Simulation summary

Q: What does PBEsol give for a neutral Li-site vacancy ($\mathrm{V_{Li}}$) (2-fold site) in LiH$_2$OBr (Cmcm) (40 atoms per supercell) (remark: doubtful: the moment doesn't fit the electron count, so bands are partly filled on this k-mesh)?
A: The M$_{tot}$ per cell is 0.873 Bohr magnetons and the largest atomic spin magnetic moment is 0.093 Bohr magnetons.

Q: What does PBEsol give for B replacing C ($\mathrm{B_{C}}$) (site 3 of 4) in 8H-SiC (x_B = 12.5%) (remark: doubtful)?
A: The M$_{tot}$ per cell is 0.117 Bohr magnetons and the largest atomic spin magnetic moment is 0.043 Bohr magnetons.

Task: estimate the PBEsol result for Fe replacing Ir ($\mathrm{Fe_{Ir}}$) in Ru$_3$Ir (P$\bar{3}$m1) (x_Fe = 25%).
Answer: M$_{tot}$ per cell 1.363 Bohr magnetons and largest atomic spin magnetic moment 1.691 Bohr magnetons

Q: What does r2SCAN give for S replacing F ($\mathrm{S_{F}}$) in AgHF$_2$ (R$\bar{3}$m) (1 out of 16)?
A: The M$_{tot}$ per cell is 1 Bohr magnetons and the largest atomic spin magnetic moment is 0.147 Bohr magnetons.

Task: estimate the PBEsol result for a neutral F-site vacancy ($\mathrm{V_{F}}$) (site 1 of 3) in RbKAl$_2$F$_8$ (Cmmm) (24 atoms per supercell).
Answer: M$_{tot}$ per cell 1 Bohr magnetons and largest atomic spin magnetic moment 0.051 Bohr magnetons

Task: estimate the PBEsol result for Hg replacing Al ($\mathrm{Hg_{Al}}$) (site 2 of 2) in ScInAl$_2$S$_6$ (R3) (x_Hg = 12.5%) (remark: doubtful).
Answer: M$_{tot}$ per cell 0.207 Bohr magnetons and largest atomic spin magnetic moment 0.017 Bohr magnetons

Task: estimate the PBE result for C replacing N ($\mathrm{C_{N}}$) (site 3 of 4) in GeSi$_2$N$_4$ (R3m) (1 out of 16) (remark: doubtful).
Answer: M$_{tot}$ per cell 0.375 Bohr magnetons and largest atomic spin magnetic moment 0.132 Bohr magnetons

Q: What does PBE give for Na replacing Mg ($\mathrm{Na_{Mg}}$) in MgGaAlO$_4$ (Imma) (1 out of 4)?
A: The M$_{tot}$ per cell is 0.999 Bohr magnetons and the largest atomic spin magnetic moment is 0.185 Bohr magnetons.

Task: estimate the MS2 result for a neutral Ti-site vacancy ($\mathrm{V_{Ti}}$) in Li$_5$TiP$_3$ (P$\bar{1}$) (36 atoms per supercell) (remark: doubtful: the moment doesn't fit the electron count, so bands are partly filled on this k-mesh).
Answer: M$_{tot}$ per cell 2.215 Bohr magnetons and largest atomic spin magnetic moment 0.480 Bohr magnetons

Q: What does PBEsol give for Cu substituting for Ni (next to 8 Ni and 4 Pt) in PtNi3 (Cmmm) (8.33% Cu) (remark: doubtful)?
A: The M$_{tot}$ per cell is 7.749 Bohr magnetons.

Q: What does PBEsol give for a neutral Cd-site vacancy ($\mathrm{V_{Cd}}$) in CdPtF$_6$ (R$\bar{3}$) (32 atoms per supercell)?
A: The M$_{tot}$ per cell is 2 Bohr magnetons and the largest atomic spin magnetic moment is 0.226 Bohr magnetons.

Task: estimate the HSE06 result for a neutral As antisite on the Cd site ($\mathrm{As_{Cd}}$) in Cd$_2$Sn$_2$AsP$_3$ (C2) (32 atoms per supercell) (remark: doubtful).
Answer: M$_{tot}$ per cell 0.023 Bohr magnetons and largest atomic spin magnetic moment 0.002 Bohr magnetons